At the MS1 level, ZrPd2Cu in I4/mmm (under biaxial strain of -3% in the (110) plane) shows an electronic DOS in a window of about ±0.2 eV centered on the Fermi energy of 0.375 states/eV per atom and a ⟨vF⟩ of 5.293 10⁵ m/s.
According to WC, Be3Zn3S4Te2 in P3m1 ((0001)-plane biaxial strain: +1.5%, cell clamped out of plane) has a calculated energy band gap of 1.23 eV.
According to r2SCAN meta-GGA, Sc2Au in I4/mmm (remark: doubtful: two programs disagree under PBEsol) has an absorption index k at 589 nm of 2.657.
According to r2SCAN meta-GGA, NaLi2Ba3SbBi2 in Imm2 (remark: doubtful: it includes the strain energy of another functional's geometry) has a ΔE relative to the Amm2 configuration of -0.237 meV/atom.
At the DFT (PBEsol) level, Sn4Ge10SiC in P1 (under biaxial strain of -2.25% in the (001) plane) shows a strain energy Es of 9.279 meV/atom and an average of the two in-plane principal stresses (tension taken as positive) of -2.859 GPa.
At the DFT (PBEsol) level, RaAg2SiS4 in I222 (applied [010]–[001] shear of +3.6%) shows a hole effective mass (harmonic mean over directions) of 0.419 mₑ, a strain energy Es of 1.136 meV/atom and a τ_shear of 0.422 GPa.
At the PET-OMAD-S (machine-learned potential) level, ordered Ge1.5Si0.5C in Imm2 shows a V/N of 15.2 Å³/atom.
According to r2SCAN meta-GGA, In4Al3P4As3 in R3m (external pressure of 1.5 GPa) has a hole effective mass (harmonic mean over directions) of 0.287 mₑ.
At the r²SCAN+rVV10 level, Fe3Cu in Pmm2 shows a magnetic moment of 2.07 μB per atom.
According to DFT (PBEsol), CdTiN2 in I-42d has a ΔHf of -0.77 eV/atom.
At the PET-MAD-S 1.6 (machine-learned potential) level, Y2Ni2CGe2 in C2/m shows a V/N of 16.1 Å³/atom.
According to r2SCAN meta-GGA, LiRuS3 in R-3 has a V/N of 17.3 Å³/atom.
According to r2SCAN meta-GGA, SrB2Te4 in I422 (remark: doubtful: it includes the strain energy of another functional's geometry) has a ΔHf of -0.36 eV/atom.
At the DFT-LDA level, KNp2Se6 in Immm shows a magnetic moment of 0.69 μB per atom.
According to DFT-LDA, nickel hexathiohypodiphosphate (NiPS3) in C2/m (remark: doubtful: the gap is so narrow that the bands may be inverted) has a hole effective mass (harmonic mean over directions) of 0.688 mₑ.
According to MACE-MPA-0 (machine-learned potential), MgZnHg2Te4 in I-42m (under biaxial strain of +2% in the (001) plane) has a strain energy Es of 3.465 meV/atom and an average of the two in-plane principal stresses (tension taken as positive) of 0.793 GPa.
According to DFT-LDA, InSH in Pm (-1% strain applied along the [001] axis) has an electron band mass of 0.29 mₑ.
According to HSEsol, InC4O2F2 in P-1 has a calculated energy band gap of 2.07 eV.
According to PET-OMat-S (machine-learned potential), Rb2TiWN4 in I-4 (under biaxial strain of -1% in the (001) plane) has a strain energy Es of 0.969 meV/atom and an average of the two in-plane principal stresses (tension taken as positive) of -0.813 GPa.
According to DFT (PBEsol), BaCdPt in P4/nmm has an electronic DOS in a window of about ±0.2 eV centered on the Fermi energy of 0.332 states/eV per atom.
According to r2SCAN meta-GGA, SbNiF6 in R-3 (at 3 GPa) has a V/N of 12.4 Å³/atom.
According to BEEF-vdW, Nb3SnO6 in P6_322 has a ΔHf of -2.20 eV/atom.
According to DFT (PBEsol), Ru2Co3Pd2 in C2/m has a crystal density of 11.22 g/cm^3, an average nearest-neighbor distance of 2.522 Å, an a of 8.202 Å, a b-axis length of 3.693 Å, a lattice parameter c of 5.852 Å and a ∠(a, c) of the conventional cell of 98.79 °.
According to optB88-vdW+SOC, Mg4Co2NiZn in R-3m has an electronic DOS in a window of about ±0.2 eV centered on the Fermi energy of 0.654 states/eV per atom, a maximum spin magnetic moment on a single atom of 0.608 Bohr magnetons and a maximum absolute m_orb over all atomic sites of 0.062 Bohr magnetons.
According to rev-vdW-DF2, germanium(II) bromide (GeBr2) in P-3m1 has a shear modulus (VRH average) of 9.92 GPa, a Hill Young's modulus EH of 25.28 GPa, an elastic stiffness coefficient c11 of 44.14 GPa, an elastic stiffness coefficient c12 of 12.66 GPa and an elastic stiffness coefficient c13 of 9.98 GPa.
At the r2SCAN meta-GGA level, In6GaP7 in R3 shows an elastic stiffness coefficient c13 of 38.15 GPa, an elastic stiffness coefficient c33 of 136.1 GPa, an elastic stiffness coefficient c44 of 32.41 GPa, a polycrystalline Poisson's ratio ν (Hill average) of 0.278, a theoretical Vickers hardness (Hv, empirical model) of 5.562 GPa and a longitudinal acoustic velocity (polycrystalline average) of 5.075 km s⁻¹.
According to MGGAC, SnGeO2 in Pc (+1% biaxial strain in the (010) plane) has a photon energy at which the absorption coefficient reaches 10 μm⁻¹ of 3.389 eV, an optical reflectivity at a wavelength of 589 nm of 19.16 %, an index of refraction at 589 nm of 2.557, an absorption index k at 589 nm of 0.000, an index of refraction at 193 nm of 1.696 and an absorption index k at 193 nm of 1.218.
According to HSE06 hybrid DFT, Cd2TaN3 in C2/m (+2.4% strain applied along the [100] axis) has a V/N of 12.6 Å³/atom.
At the DFT (PBEsol) level, Sc2CrCo9 in P4/mmm (remark: doubtful) shows a V/N of 11.5 Å³/atom.
According to DFT (PBEsol), NpSi in P2_1/m has a magnetic moment of 0.00 μB per atom.
According to r2SCAN meta-GGA, TaCoCu2 in Pmmn has a V/N of 12.6 Å³/atom.
At the MVS level, OsO4 in I-42m (at 2 GPa) shows an electron band mass of 1.82 mₑ.